formula	space group	case	theory	exfoliation energy at the HSE06+MBD-FI level [meV/Å²]
V2O5	Pnma	scheme: MBD-FI, parts: layers	HSE06+MBD-FI (on r2SCAN+U+rVV10's structures)	12.9